DFT results

Crystal	System	Functional	Remark	Harmonic wavenumber [cm-1]
alpha-cristobalite SiO$_{2}$ (101) surface carrying 4.9 × 10¹⁴ single silanols/cm²	band of the bend of OH bonded to Si (the higher in wavenumber of 2 such; one mode per cell) at the reacting site after the step O-HfCl3* + N2H4 → O-HfCl2(NHNH2)* + HCl (earlier: HfCl4 binds at O-H and loses Cl as HCl), cell area 1.6 nm²	rev-vdW-DF2	such values missed their lab check in r2SCAN+rVV10; the product may have lower forms	1077
H-covered 4H-SiC(0001)	loss peak (mostly the Si-H stretch of SiH bonded to three C) in the infrared difference spectrum (after less before, reacting groups only, field normal to the surface, 20 cm-1 line width) of the step SiH3(g) + H* → SiH4(g) (at a surface Si atom), cell area 1.0 nm²	r²SCAN+rVV10	the product may have lower forms	2172